According to DD-PBE0 on HSE06 geometries, the V_Si-Cl_C complex in 4H-SiC (4H polytype, charge +1, spin 1, on the hexagonal site of Si and the quasi-cubic site of C, about Cs symmetry, nucleus: C with 4 Si at 1.88 to 1.89 Å, 2.96 Å from the atom with the most spin, mean of 2 alike) has a ¹³C isotropic hyperfine parameter a_iso of 6.83 MHz, a dipolar ¹³C hyperfine coupling constant T (A∥ = a_iso + 2T) of 1.69 MHz and a spin density integrated over the atom's Voronoi cell of 0.031 electrons. According to B2GP-PLYP-D3(BJ)//ωB97X-D3(BJ), gaseous FeH2(CO)4 (name: tetracarbonyldihydridoiron) (remark: not checked against measurements; the double hybrid and the other functionals disagree; spin-contaminated) has a vertical detachment energy (VDE) of the structurally rearranged anion of 3.54 eV. According to LAK, O vacancy in amorphous ZrO2 stack with TiN(001) electrodes and 5.2 extra O per nm² (9.6 Å from the electrode's outer plane at interface 2, in the amorphous ZrO2, at a site bonded to 3 Zr, 8.6×10¹³ per cm²) (remark: one site in one model; only metastable here) has a defect charge state with E_F aligned to the electrode Fermi level of 1 e and an electrons donated by the defect to the electrode (Bader) of 0.32. At the ωB97M-V without VV10//ωB97X-D3(BJ) level, gaseous HfCl2(OH) (name: dichloro(hydroxo)hafnium) (remark: not checked against measurements) shows an isotropic static electronic polarizability of 11.4 Å^3. According to DFT-r2SCAN, polar orthorhombic (Pca21) ZrO2 with Ga on 6.25% of the cation sites and F on 3.12% of the anion sites (stress-free, one quasi-random Zr30Ga2O62F2 cell, single domain, axis 1 the long one and 3 along the polarization as counted from fluorite) (remark: not checked against measurements) has an elastic stiffness constant C44 of 77 GPa, an elastic stiffness constant C55 of 65 GPa and an elastic stiffness constant C66 of 102 GPa. According to r²SCAN on r²SCAN+rVV10 geometries, the reaction Hf-O + HCl → Hf-Cl + H-O of one molecule with one Hf-O bond in HfSiO4 in the amorphous state (at one 1.99 Å bond picked for a low transition state, with the attacked Hf bonded to 5 O, and the leaving O to 1 Si and 1 Hf at an angle of 109° to the bond) (remark: barely checked against measurements; a learned potential made the glass; probably about 0.2 eV too low, to judge by coupled cluster on molecules; the search is unsure in glasses with a metal; the attacked bond doesn't fully break) has a transition-state energy relative to the gas-phase molecule and pristine glass of 0.01 eV and an energy barrier relative to the most stable pre-reaction complex at the bond of 0.20 eV. At the B2GP-PLYP-D3(BJ)//ωB97X-D3(BJ) level, the gas-phase dissociation Sn(NEtMe)3 → Sn(NEtMe)2 + NEtMe (remark: not checked against measurements) shows a bond cleavage energy at 0 K of 0.73 eV. According to r²SCAN+rVV10//rev-vdW-DF2, SiCl3N(C(CH3)(NCH3))(CH3) adsorbed on Si-terminated NiSi2(111) (remark: the same calculation in rev-vdW-DF2 missed its lab check; a lower, chelated state may have been missed) has a chemisorption or physisorption energy (negative if bound) of -0.73 eV and a formation energy relative to CH4(g), NH3(g), SiH4(g), HCl(g) and H2(g) of 1.21 eV. According to transition-state theory on rev-vdW-DF2//r²SCAN+rVV10, the reaction O-H* + Ru(EtCp)(dmpd) → O-Ru(EtCp)* + Hdmpd (Ru(EtCp)(dmpd) = (2,4-dimethylpentadienyl)(ethylcyclopentadienyl)ruthenium) at a full inhibitor layer of trimethoxy(propyl)silane (bound by Si(nPr)(OMe)3 + H* → SiC5H13O2* + CH4O; 2.8 per nm²), less one molecule per cell, on amorphous SiO2 with 4.1 OH per 100 Å² of surface (1.45 nm² cell, gas at 10 Pa) (remark: not checked against measurements; one patch of a glass that a learned potential made; the slab has a lower form; with estimated vibrations) has a log₁₀ of the net reaction rate per surface site (s⁻¹) at 150 °C, side reactions ignored of -13.8, a log₁₀ of the net reaction rate per surface site (s⁻¹) at 250 °C, side reactions ignored of -10.2 and a log₁₀ of the net reaction rate per surface site (s⁻¹) at 350 °C, side reactions ignored of -7.8. According to r²SCAN ΔSCF on HSE06 geometries, a Si atom (bonded to 4 O at 1.59 to 1.78 Å; 1.7 Å from the defect's centre; 4.7 Å into the amorphous Si4O5N2 from the interface) at an N vacancy (charge +1; 3.7 Å into the amorphous Si4O5N2 from the interface) in a stack of Si(001)–Si4O5N2 interface (remark: atoms' shifts narrowly missed their lab check; one small model of the interface; atoms move off their sites; the frozen core made Si's shifts 12% too large in test molecules; includes this model's interface dipole) has a silicon 2p core-electron binding energy relative to its average inside the Si with the defect absent of 5.86 eV. At the harmonic transition-state theory on rev-vdW-DF2 level, N(CH3)2* dissociation to CH3NCH2* and H* on C54-phase TiSi2(131) with mixed Si/Ti termination (indexed with a < b < c) (remark: this method missed its lab check on barriers) shows a lg(k_fwd/s⁻¹) at 200 °C of 1.3, a lg(k_fwd/s⁻¹) at 300 °C of 3.1, a lg(k_fwd/s⁻¹) at 400 °C of 4.3 and a log10 of the backward rate constant in site⁻¹ s⁻¹ at 300 °C and unit coverages of 4.0. At the HSE06-D3//r²SCAN+rVV10 level, RuCp2 adsorbed on AlN(0001), with NH2 on three in four of the top Al atoms and NH3 on the rest (coverage 1.00 per nm², intact) (remark: not checked against measurements; the slab has an unscreened polarization field) shows an E_slab+ads − E_slab − E_ads,free of -0.55 eV. At the r²SCAN (VASP) level, W on Ru's site at the intrinsic stacking fault on (111) in Ru (space group Fm-3m) shows a Bader charge on W at the site closest to the fault plane of 0.9 e, a minimum W–Ru separation for the site nearest the fault plane of 2.627 Å, an off-center displacement of W at the site closest to the fault plane of 0.01 Å, a Bader charge of W far from the fault of 0.9 e, a d_min(W–Ru) far from the fault of 2.687 Å and a W off-site displacement (far from the fault plane) of 0.00 Å. According to RPBE//rev-vdW-DF2, Mo–Cl bond scission in MoCl* to give Mo* and Cl* on Si-modified Mo(110) (14.3 Si adatoms per nm²) (1.12 nm² cell) (remark: the barrier may be too high, as the path starts above the reactants' lowest state; the surface itself rearranges) has an E_TS(covered) − E_TS(clean), both relative to the gas phase of 0.15 eV. According to r²SCAN+rVV10, the reaction O-H* + MoOF4 → O-MoOF3* + HF on amorphous Ta2O5 with 4.7 OH per nm² (1.27 nm² cell) (remark: this method missed its lab check on barriers; a lower path may exist; a proton moves first, over the path's highest saddle; one patch of a glass that a learned potential made; the slab has a lower form) has a transition-state energy (relative to the separated reactants, after a proton's move) of -1.36 eV and a transition-state energy of a proton's move on adsorption (relative to the separated reactants) of -1.26 eV. At the r²SCAN-D4//ωB97X-D3(BJ) level, the gas-phase reaction e + SiF(NH2)3 → NH2⁺ + SiF(NH2)2 + 2e (remark: not checked against measurements) shows a thermochemical reaction threshold ΔE(0 K) of 15.67 eV. According to BEEF-vdW on rev-vdW-DF2 geometries, an ordered monolayer of the sulfonic acid C12H26O3S (R-SO3H → RSO3* + H*, R = dodecyl, H* on a surface anion) on TiO2(101) (anatase, clean surface) (2.58 molecules per nm², 1 per cell) (remark: not checked against measurements) has a reaction energy per molecule relative to the uncoated surface and gas-phase molecules (negative = favorable) of -2.21 eV. According to RPBE//rev-vdW-DF2, RhCl2 adsorbed on Rh(211) precovered with 5.6 CO per nm² (1.07 nm² cell) (remark: the same calculation in rev-vdW-DF2 missed its lab check on clean surfaces) has a formation energy (reference species: Rh(s), HCl(g), H2(g)) of -0.54 eV and an adsorption energy penalty vs. the clean surface (positive = weaker binding) of 0.91 eV. According to DFT-r2SCAN, Al substituting for Cu at the (211) twin boundary in θ-CuAl2 (one antisite atom per 0.74 nm²) (remark: not checked against measurements) has an antisite-induced change in the ideal work of separation, per antisite atom, in the Rice-Wang model (negative if cohesion is weakened), antisite atom at the lowest-energy site on either fracture surface of -0.24 eV, a change in W_sep per unit area, antisite at its most stable site on whichever fracture surface it prefers of -0.05 J/m² and an E_seg,FS (antisite, bulk CuAl2 substitutional site to most stable site on either fracture surface, negative if bound) of -0.63 eV. At the ωB97M-V//ωB97X-D3(BJ) level, gaseous Al(OEt)3 (name: triethoxoaluminium) shows an O 2p AO contribution to the ionized MO (vertical ionization) of 73 %, a C 2p AO contribution to the ionized MO (vertical ionization) of 15 %, a H 1s AO contribution to the ionized MO (vertical ionization) of 9 % and an rms radius of the orbital vacated by ionization without geometry relaxation of 2.2 Å. At the DFT-r2SCAN level, wurtzite AlN co-doped with Ca (25% of cation sites) and Hf (25% of cation sites) (stress-free, one quasi-random Al24Ca12Hf12N48 cell) (remark: not checked against measurements) shows an a-axis lattice parameter of 3.417 Å and a c of 5.172 Å. At the rev-vdW-DF2 level, the band of the bend of SiH bonded to three Si (2 modes per cell) at the reacting site after the step PH3(g) → PH2* + H* (at the two atoms of one dimer (bare Si and bare Si)) on clean Si(001)-2×1 (2.4 nm² cell) (remark: not checked against measurements; the product may have lower forms) shows an I_IR per cell (E ⊥ surface) of 0.1 km/mol. At the DFT-r2SCAN level, an O vacancy near the interface, SiO2 on Si3N4 (4.1 Å into the amorphous SiO2 from interface 2, at a site bonded to 2 Si) (remark: one site in one model; a metastable level in HSE06; the same calculation in HSE06 missed its lab check) shows a (+1/0) charge transition level above the a-Si3N4 VBM of 1.39 eV. At the DFT (LDA) level, wurtzite Al0.75Sc0.25N with 8.33% Y on the cation sublattice ((0001) film at -3% biaxial strain, one quasi-random Al32Sc12Y4N48 cell, single domain) (remark: not checked against measurements) shows an elastic stiffness constant C11 of 308 GPa, an elastic stiffness constant C12 of 177 GPa, an elastic stiffness constant C13 of 138 GPa, an elastic stiffness constant C33 of 268 GPa and an elastic stiffness constant C44 of 70 GPa. At the ωB97M-V/SMD//B3LYP-D4 level, the first transition state in the aqueous cleavage of the Sn-O bond of Sn(CH3)(OH)2-OSn(OH)2CH3 (a cluster model of a tin-oxo resist) by HF2⁻ with NH4⁺ (3 further explicit waters, etchant at 1 mol/L, its parts already together, a path on which the metal first binds the new group; at this point: Sn-F forms) shows a Wiberg bond index of the Sn–O bond to the leaving group of 0.67, an IAO charge on the central Sn atom of 1.85 e, an IAO charge on the leaving O of -1.01 e and a Sn-F Wiberg bond order (forming bond) of 0.04. At the scalar-relativistic r²SCAN level, an isolated pair of neutral H and Ba atoms (lowest electronic state found, classical scattering by the repulsive part of the potential, Ba striking H at rest, by laboratory energy) (remark: not checked against measurements) shows a nuclear contribution to the stopping cross section at 13724 eV of 278 eV Å², a nuclear contribution to the stopping cross section at 41171 eV of 374 eV Å², a nuclear contribution to the stopping cross section at 137237 eV of 445 eV Å² and a nuclear contribution to the stopping cross section at 411711 eV of 434 eV Å². At the r²SCAN + transition-state theory level, an O vacancy holding two H in amorphous InGaZnO4 (cooled at 3 K/ps) (mean over sites) (remark: a learned potential made the glass; not checked against measurements; in r2SCAN it would probably ionise first at some sites) shows a log10 rate constant (s⁻¹) for the lowest-barrier formation of H2 from two metal-bound H, q = 0, T = 100 °C of -1.3, a log10 rate constant (s⁻¹) for the lowest-barrier formation of H2 from two metal-bound H, q = 0, T = 250 °C of 2.9 and a log10 rate constant (s⁻¹) for the lowest-barrier formation of H2 from two metal-bound H, q = 0, T = 400 °C of 5.2. At the r²SCAN+rVV10 level, Hf(NEtMe)4 adsorbed on a free monolayer of h-BN (coverage 0.74 per nm², intact) shows a surface distortion energy of 0.01 eV, an adsorbate distortion energy of 0.06 eV, an interaction energy of adsorbate and substrate frozen in their adsorbed geometries of -0.79 eV and a nonlocal vdW term of the adsorption energy of -0.58 eV. At the harmonic transition-state theory on RPBE//rev-vdW-DF2 level, SiH2Cl2_ad → SiH2Cl_ad + Cl_ad on the (010) facet of ScSi terminated by both Sc and Si (axis lengths c < a < b) (remark: it probably has a faster way to split; no saddle was found on the path) shows a lg(k_fwd/s⁻¹) at 200 °C of 13.0, a lg(k_fwd/s⁻¹) at 300 °C of 13.1, a lg(k_fwd/s⁻¹) at 400 °C of 13.1 and a common logarithm of the reaction probability per molecule striking the surface from the gas at 300 °C of 0.0. According to PBE0-D3(BJ)//ωB97X-D3(BJ), gaseous W(CO)4⁺ (doublet, cation of: tetracarbonyltungsten) has an E_elec(S = 3/2) − E_elec(S = 1/2) of 0.41 eV. According to ωB97M-V//r²SCAN+rVV10, adsorbed ClF3 on the hydroxylated (-111) surface of monoclinic HfO2, with 2.3 terminal and 2.3 bridging OH groups per nm² (coverage 0.76 per nm², reacted: split into F2Cl (on Hf) and F (on Hf), 1 Cl-F bond opened) (remark: not checked against measurements; other products may be lower) has a reactive chemisorption energy, gas-phase reference (negative = exothermic) of -3.51 eV. According to DFT-HSE06, cubic BaPtAs (r2SCAN structure) (remark: without dispersion, so weakly bound layers or chains may lie too far apart) has a ⟨v_F⟩ of 3.57 ×10⁵ m/s.